Computed values

## α-quartz SiO2(10-10) slab with vicinal silanols at 7.6 per nm², band of the rock of CH3 bonded to Si (mixed with the antisymmetric Si-C stretch of CH3 bonded to Si; the 2nd highest in wavenumber of 3 such; 2 modes per cell) at the reacting site after the step O-H* + SiMe3(NMe2) → O-SiMe3* + HNMe2, lateral cell size 1.3 nm²
PBEsol results
remark: not checked against measurements; the product may have lower forms; rough, from few k-points
in-plane infrared intensity Ix + Iy per cell: 87 km/mol

## (10-10) surface of β-Si3N4 bearing 4.5 NH2 and 4.5 NH per square nanometer, band of the C-H stretch of CH3 bonded to N (the lower in wavenumber of 2 such; 3 modes per cell) at the reacting site after the step N-H* + Hf(NMe2)4 → N-Hf(NMe2)3* + HNMe2, lateral cell size 1.3 nm²
r2SCAN+rVV10 results
remark: not checked against measurements; the product may have lower forms
IIR per cell (E ⊥ surface): 15 km/mol

## H-covered Si(001)-2×1, band of the Sn-H stretch of SnH bonded to three Si (one mode per cell) at the reacting site before the step H* + H* → H2(g) (at neighbouring atoms of two dimers in one row (Si-H and Sn-H)), 2.4 nm² cell
PBEsol results
remark: not checked against measurements
IIR per cell (E ⊥ surface): 36 km/mol